Simulation summary

When the gas-phase reaction Ba(Me-amd)2 → Ba(Me-amd) + Me-amd (Me-amd: N,N'-dimethylacetamidinato) is calculated with a collision-limit estimate on ωB97M-V//PBE0-D3(BJ) (remark: not checked against measurements), the upper bound on log10(k∞/s⁻¹) at 200 °C is -22.8, the upper bound on log10(k∞/s⁻¹) at 300 °C is -15.4 and the upper bound on log10(k∞/s⁻¹) at 400 °C is -10.2.